DFT results

P42/nmc tetragonal ZrO2, Er on 12.5% of cation sites, compensating O vacancies on 3.12% of O sites, zero stress, one Zr28Er4O62 special quasirandom structure (SQS)
functional: r2SCAN+rVV10
mean Bader net atomic charge on erbium: 2.23 e
mean Bader net atomic charge on zirconium: 2.69 e
mean Bader net atomic charge on oxygen: -1.36 e